DFT results

When orthorhombic cobalt orthosilicate (Co2SiO4) (Pnma, orthorhombic) is calculated with r2SCAN meta-GGA, the elastic stiffness constant C33 is 308 GPa, the elastic stiffness constant C44 is 67.3 GPa and the elastic stiffness constant C66 is 51.1 GPa.